compound	system	method	remark	bond length O-P [Å]	hydrogen-bond length from H to its acceptor (accepted from O) [Å]	height above the adsorbate-free surface's top heavy atom [Å]
dehydrated a-SiO2 surface carrying free OH groups (1.4 per nm²) alongside strained, exposed Si atoms	O atom (in C4H10O3P; bonded to P; accepting an H bond from O) of reacted BuPO3H2 (split into C4H10O3P (on Si) and H (on O)), coverage 0.69 per nm²	r2SCAN+rVV10	one small patch, and a learned potential made the glass; the surface is metastable, as it has a lower form; other products may be lower	1.48	1.77	1.0